DFT results

PBEsol predicts that monoclinic Ga2 In1 N6 Sc3 [C2/c, monoclinic] (remark: doubtful) has a directionally averaged hole effective mass (harmonic mean) of 0.472 mₑ.